Calculated properties

Q: What does HSE06 with r2SCAN's spin-orbit shift give for MoTe2 on SnSe2 (remark: unreliable, as it has next to no gap)?
A: The theoretical lower sheet's gap is 1.45 eV and the theoretical upper sheet's gap is 1.37 eV.